| Compound | System | Method | Remark | Free-surface segregation energy from a substitutional site in bulk TiSi2 (negative if bound) (solute on the TiSi2 fracture surface) [eV] |
|---|---|---|---|---|
| Co substituting for Ti at the coincidence interface of C54 TiSi2(001) with Ti-terminated TiN(111) | one solute atom per 1.38 nm², matched at 7:19 surface cells, rotated by 4.2°, TiN strained by -3.1% and -3.6%, with a the shortest axis and c the longest | r2SCAN | not checked against measurements; an idealized interface, with no sites tried inside the TiN; the host has moments that may be an artifact; the interface was relaxed in a higher electronic state; the fracture surfaces are metastable; the conductor would break within itself first | -2.06 |